We ran ωB97M-V//ωB97X-D3(BJ) on gaseous VBr (name: vanadium monobromide) (remark: not a one-electron transition, so may not be a spectrum's first strong band) and found that its V 3d contribution to the orbital from which the electron is removed in vertical ionisation is 84 %, its Br 4p contribution to the orbital from which the electron is removed in vertical ionisation is 13 % and its r_rms of the orbital vacated on vertical ionisation is 1.3 Å.